| compound | symmetry | method | DOS(EF) [per eV per atom] |
|---|---|---|---|
| Ga3MgSc4 | #166 | r2SCAN meta-GGA | 0.51 |
| ordered Mg1.5Zn1.5In4 | #71 | r2SCAN meta-GGA | 0.36 |
| Cu2Ga4Sr3 | #12 | r2SCAN meta-GGA | 0.47 |
| GeLaRhSi2 | #107 | r2SCAN meta-GGA | 0.33 |